HSE06 ΔSCF on r2SCAN+rVV10 geometries run on α-cristobalite SiO2(101) surface with 4.9 single silanol groups per nm², N atom (in C4H12NSi; bonded to 2 C and Si; accepting an H bond from O) of the adsorbed product of the step O-H* + SiH2(NEt2)2 → O-SiH2(NEt2)* + HNEt2, coverage 0.61 per nm² (remark: not checked against measurements; the product may have lower forms) finished: core-level N 1s binding-energy shift (relative to N bonded to 2 C and Si in gaseous SiH2(NEt2)2) = 0.93 eV
LDA on r2SCAN+rVV10 geometries run on freestanding (100)-oriented antipolar Pbca HfO2 thin film with a thickness of 6 cation layers, indexed on a 10.0 × 5.2 × 5.0 Å cell, with 1 × (O replaced by NH) on each face per 26 Å² cell (remark: not checked against measurements; sensitive to the arrangement of H) finished: unsigned vacuum potential jump ΔV_vac between opposite faces = 0.00 eV
r2SCAN+rVV10 run on (110) surface of silicon with every outermost atom terminated by a single hydrogen atom, etch step (*Si)(*SiH)2SiH + H2O(g) + H2O(g) → (*Si)(*SiH)SiH(OH) + *SiH2 + H2O(g) (H2O breaking the Si-Si chain bond, with a second H2O as the proton's relay), 1.25 nm² cell finished: zero-point energy term ΔZPE in the reaction barrier from the adsorbed state = -0.05 eV, ZPE correction to ETS (referenced to the separated reactants) = 0.07 eV, ZPE contribution to E_coads of both molecules before reaction = 0.12 eV, ZPE correction to the reaction energy (separated reactants → separated products) = 0.03 eV
HSE06 (relaxed in HSE06) run on intact O2 molecule in the interstitial space of amorphous In–Ga–Zn oxide (In/Ga/Zn = 2/3/1), at a site beside a void where it rests at charge 0 as a triplet O2 molecule, with O bonded to no metal, and O bonded to no metal (remark: a learned potential made the glass; not checked against measurements, and a related check on crystals missed; one site in one model) finished: (0/-1) level's depth below the conduction band minimum = 0.86 eV
GGA-PBEsol run on intermetallic RuAl (Pm-3m), step along [011] on the Al-terminated (100) surface, unreconstructed, one layer high, from the vicinal (2 -1 1) surface with terraces 4.2 Å wide, third lowest-energy edge termination in PBEsol at midway chemical potentials, whose least coordinated atom is Ru with 8 neighbours, with 1 fewer Al atom per period than the crystal and its terraces would have (remark: such dipoles came out smaller than the few measured ones) finished: step-induced dipole moment μ per edge repeat (μ > 0 lowers the work function) = -0.807 D
RPBE on rescaled rev-vdW-DF2 geometries run on Mg_Cu defect 5.4 Å below the Cu(100) surface (remark: the same calculation in rev-vdW-DF2 missed its lab check on pure metals) finished: substitutional energy of Mg at the Cu site (μ_Mg and μ_Cu from the pure solids) = -0.13 eV
HSE run on O vacancy with added F near the interface of SiO2 on the polar faces of 4H-SiC, 0.9 Å into the amorphous SiO2 from interface 1, the Si face, (0001), of 4H-SiC against SiO2 (remark: one site in one model; not checked against measurements) finished: passivation energy (negative if exothermic) relative to molecular F2, for EF at the 4H-SiC mid-gap = -4.35 eV, passivation reaction energy (negative if exothermic) from HF, releasing 1/2 H2 (Fermi level at mid-gap of 4H-SiC) = -1.45 eV
B2GP-PLYP-D3(BJ)//ωB97X-D3(BJ) run on gas-phase dissociative ionization e⁻ + SiH2(NEt2) → SiH(NEt2) + H⁺ + 2 e⁻ (remark: not checked against measurements) finished: thermodynamic energy threshold E_thr at 0 K = 15.70 eV
DD-PBE0 on HSE06 geometries run on 4H-SiC, H_i–H_i center, 4H polytype, charge -1, spin 1/2, about C1 symmetry, nucleus: H with 4 Si at 1.79 to 1.83 Å, part of the defect, 3.81 Å from the atom with the most spin (remark: this charge is never the stable one) finished: isotropic hyperfine constant a of the ¹H nucleus = 23.6 MHz, ¹H anisotropic hyperfine constant b (A∥ = a + 2b) = 1.08 MHz, spin density integrated over the atom's Voronoi cell = 0.011 electrons
LAK on r2SCAN geometries run on a-InGaZnO4 (low density, 5.53 g/cc), O atom (bonded to 2 In and 1 Zn; 3.02 Å from the defect) at an O vacancy holding one H (charge -1; as H on metal; the missing O was bonded to 1 In, 1 Ga and 2 Zn; nearest metals Ga at 1.9 Å, Zn at 2.0 Å, In at 2.2 Å, Zn at 2.7 Å and Ga at 3.5 Å) (remark: such values missed their lab check; a learned potential made the glass; it may ionize in a larger cell; metals trap two of the electrons, and in HSE06 such forms are almost never as stable as charge +1) finished: ¹⁷O quadrupolar coupling constant C_Q = 3.99 MHz
r²SCAN run on the fcc Rh(111) / 7 atomic planes of hcp Ru(0001) / fcc Rh(111) junction, listed from the bottom up, strained by up to 0.4%, close-packed rows parallel, the two leads twinned (remark: an idealized interface) finished: net Bader charge per unit area of the lower Rh = -1.2 e/nm², ruthenium net Bader charge per unit area = 2.4 e/nm², net charge per unit area of the top Rh from Bader analysis = -1.2 e/nm²
transition-state theory on PBEsol run on a single Ta adatom on Ti(0001) (remark: the same calculation in r2SCAN+rVV10 missed its lab check on barriers; the program warned about an electronic state; only a scale, as the barrier is under 3 kT) finished: per-path rate constant for hopping in the lowest-barrier direction at 25 °C = 1.1e+11 s⁻¹, per-path rate constant for hopping in the lowest-barrier direction at 100 °C = 1.8e+11 s⁻¹, per-path rate constant for hopping in the lowest-barrier direction at 250 °C = 3.1e+11 s⁻¹, per-path rate constant for hopping in the lowest-barrier direction at 400 °C = 4.3e+11 s⁻¹